First-principles data

MACE-MPA-0 (machine-learned potential) predicts that monoclinic Ti₆V₂CN₃ in Cm, monoclinic has a K_0 of 179 GPa. SevenNet-l3i5 (machine-learned potential) gives the (010) surface of orthorhombic HfPt₃Pd₄ in Immm, orthorhombic (4.0 Å thick layer) a γ_surf of 1.7 J/m². vdW-DF-C09 gives an isolated sheet of rhombohedral Bi₂PoSe₂ in R3m, rhombohedral (1-layer-thick film) a formation energy of -0.2 eV/atom. PBEsol gives the (11-20) surface of rhombohedral ZnSnSbBi in R3m, rhombohedral (9.1 Å thick layer) an E_vac − E_F of 4.4 eV. HSE06 gives tetragonal BaPdSiGe₂ in I4mm, tetragonal a N(E) within ~0.2 eV of E_F of 0.344 states/eV per atom. PBEsol predicts that monoclinic Y₄Co₂In₃Ga in Cm, monoclinic has a volume of 22 Å³ per atom. PBEsol predicts that a Pt dopant on a Si site (10-fold site) in orthorhombic pentatantalum trisilicide in Fmmm, orthorhombic (on 1 of 12 sublattice sites) has a N(E) within ~0.4 eV of E_F of 0.350 states/eV per atom. PET-MAD-S 1.6 (machine-learned potential) gives a neutral C-on-Si antisite (site 1 of 6) in GeSi6C6Sn in Cm (28-atom cell, from the pure elements) an E_form of 4.9 eV. optB88-vdW gives a neutral vacancy on the W sublattice in orthorhombic NbVW in Imma, orthorhombic (36-atom supercell, referenced to the pure elements) (remark: doubtful: it includes the strain energy of another functional's geometry) an E_form of 3.3 eV. CAM-B3LYP gives a neutral Fr interstitial in orthorhombic Fr₄AuCl₃ in Cmmm, orthorhombic (32 atoms/cell) a calculated largest E_g near the Fermi energy of 3.707 eV and a largest on-site spin moment of 0.024 μB. r2SCAN gives a neutral Ir antisite on the Hf site in hexagonal HfIr₃B₄ in P6₃/m, hexagonal (32-atom supercell, referenced to the pure elements) an E_form of 4.3 eV. WC predicts that the (110) surface of tetragonal CoCu₃Al₄ in P4/mmm, tetragonal (10.3 Å thick layer) (remark: doubtful: it includes the strain energy of another functional's geometry) has a γ_surf of 1.5 J/m².